{"compound": "monoclinic Ga2O3", "system": "Ga-site Ge paired with Ga-site Ti, charge +1, spin 1/2, on the Ga site with 4 O at a mean 1.84 Å and the Ga site with 6 O at a mean 2.00 Å, about C1 symmetry, nucleus: Ga with 4 O at 1.83 to 1.87 Å, 3.45 Å from the atom with the most spin", "method": "DD-PBE0 on HSE06 geometries", "remark": "rough, as it's sensitive to the k-mesh; the isotropic part lacks core polarization", "gallium-69 contact hyperfine constant [MHz]": 14.8, "⁶⁹Ga anisotropic hyperfine parameter b (A∥ = a + 2b) [MHz]": 0.74}
{"compound": "wurtzite GaN", "space_group": "#186", "system": "Ga-site Be paired with Ga-site Fe, charge 0, spin 3, about C1 symmetry, nucleus: Ga with 4 N at 1.93 to 1.95 Å, 4.5 Å from the atom with the most spin", "method": "HSE06", "remark": "a state with opposed spins is lower; not HSE06's ground state; the isotropic part lacks core polarization", "gallium-69 contact hyperfine constant [MHz]": -16.1, "⁶⁹Ga anisotropic hyperfine parameter b (A∥ = a + 2b) [MHz]": 0.16}